beta-Si3N4 (P6_3/m), complex of a hydrogen interstitial defect and a titanium dopant on a silicon site (H_i–Ti_Si), charge 0, spin 1/2, about Cs symmetry, nucleus: Si with 4 N at 1.73 to 1.74 Å, 4.64 Å from the atom with the most spin by r2SCAN on HSE06 geometries → net spin on the atom (in its Voronoi cell) 0.002 electrons
diamond cubic Si (Fd-3m), technetium interstitial defect (Tc_i), charge 0, spin 1/2, about D2d symmetry, nucleus: Si with 4 Si at 2.36 Å, 5.93 Å from the atom with the most spin, mean of 8 alike by hybrid DFT (HSE06) (remark: sensitive to the k-mesh) → net spin on the atom (in its Voronoi cell) 0.006 electrons, net s spin on the atom (in its PAW sphere) 0.001 electrons, net p spin on the atom (in its PAW sphere) 0.001 electrons
4H-SiC (P6_3mc), complex of a silicon vacancy and a fluorine dopant on a carbon site (V_Si–F_C), 4H polytype, charge -2, spin 1/2, on the hexagonal site of Si and the quasi-cubic site of C, about C1 symmetry, nucleus: Si with 4 C at 1.83 to 1.92 Å, 1.83 Å from the atom with the most spin by DD-PBE0 on HSE06 geometries → net spin on the atom (in its Voronoi cell) 0.011 electrons
α-quartz SiO2, complex of a boron dopant on a silicon site and an aluminum dopant on a silicon site (B_Si–Al_Si), charge -1, spin 1/2, about C1 symmetry, nucleus: Si with 4 O at 1.60 to 1.62 Å, 3.61 Å from the atom with the most spin by r2SCAN on HSE06 geometries (remark: HSE06, which gave the structure, may spread the hole too far) → net spin on the atom (in its Voronoi cell) 0.001 electrons
rutile SnO2 (P4_2/mnm), gallium dopant on a tin site (Ga_Sn), charge +1, spin 1, about C2v symmetry, nucleus: Sn with 6 O at 2.05 to 2.09 Å, 3.57 Å from the atom with the most spin, mean of 4 alike by hybrid DFT (HSE06) → net spin on the atom (in its Voronoi cell) -0.001 electrons
m-HfO2, tungsten interstitial defect (W_i), charge -1, spin 1/2, about C1 symmetry, nucleus: O with 3 Hf at 2.13 to 2.21 Å and 1 W at 2.14 Å, 2.14 Å from the atom with the most spin by r2SCAN on HSE06 geometries → net spin on the atom (in its Voronoi cell) 0.034 electrons
zinc-blende SiGe, nitrogen dopant on a silicon site (N_Si), an ordered alloy, charge 0, spin 1/2, about Td symmetry, nucleus: Ge with 1 N at 2.13 Å and 3 Si at 2.44 Å, with the most spin, mean of 4 alike by PBEsol on HSE06 geometries → net spin on the atom (in its Voronoi cell) 0.082 electrons
cubic diamond (C), complex of a carbon vacancy and a substitutional arsenic impurity (V_C–As_C), charge 0, spin 1/2, about C2h symmetry, nucleus: C with 4 C at 1.52 to 1.55 Å, 2.44 Å from the atom with the most spin, mean of 4 alike by r2SCAN on HSE06 geometries → net spin on the atom (in its Voronoi cell) 0.015 electrons
Si2N2O (Cmc2_1), complex of a hydrogen interstitial defect and a phosphorus dopant on a silicon site (H_i–P_Si), charge -1, spin 1/2, about C1 symmetry, nucleus: Si with 1 O at 1.64 Å and 3 N at 1.70 to 1.72 Å, 2.73 Å from the atom with the most spin by DD-PBE0 on HSE06 geometries (remark: this charge is never the stable one) → net spin on the atom (in its Voronoi cell) 0.008 electrons
HfZrO4 (Pc), lanthanum dopant on a zirconium site (La_Zr), polar orthorhombic phase, Hf and Zr in alternate (001) planes, charge +2, spin 3/2, about C1 symmetry, nucleus: La with 8 O at 2.29 to 2.91 Å, part of the defect, 4.7 Å from the atom with the most spin by PBEsol on HSE06 geometries (remark: a lower, rearranged state exists; the ground state is unsure; the defect's images may have set the spin's place) → net spin on the atom (in its Voronoi cell) 0.050 electrons
zircon-type HfSiO4, germanium dopant on a hafnium site (Ge_Hf), charge -1, spin 1/2, about C2v symmetry, nucleus: Ge with 6 O at 2.07 to 2.20 Å, part of the defect and with the most spin by r2SCAN on HSE06 geometries (remark: this charge is never the stable one) → net spin on the atom (in its Voronoi cell) 0.453 electrons
rutile (TiO2), iron dopant on a titanium site (Fe_Ti), charge +1, spin 3/2, about C2v symmetry, nucleus: Ti with 6 O at 1.92 to 2.02 Å, 2.94 Å from the atom with the most spin, mean of 2 alike by hybrid DFT (HSE06) (remark: this charge is never the stable one; the ground state is unsure) → net spin on the atom (in its Voronoi cell) 0.002 electrons, net s spin on the atom (in its PAW sphere) 0.002 electrons, net p spin on the atom (in its PAW sphere) 0.002 electrons
wurtzite GaN (P63mc), Fe on Ga's site next to a vacancy of N, charge +2, spin 2, about Cs symmetry, nucleus: Ga with 4 N at 1.94 to 1.96 Å, 3.2 Å from the atom with the most spin, mean of 2 alike by PBEsol on HSE06 geometries → net spin on the atom (in its Voronoi cell) 0.014 electrons
InGaZnO4 (P2/m), complex of an indium vacancy and a hafnium dopant on an indium site (V_In–Hf_In), Ga and Zn ordered in rows, charge -1, spin 1/2, on the In site with 6 O at a mean 2.19 Å and the In site with 6 O at a mean 2.19 Å, about C1 symmetry, nucleus: In with 6 O at 2.13 to 2.21 Å, 5.06 Å from the atom with the most spin by hybrid DFT (HSE06) → net spin on the atom (in its Voronoi cell) 0.000 electrons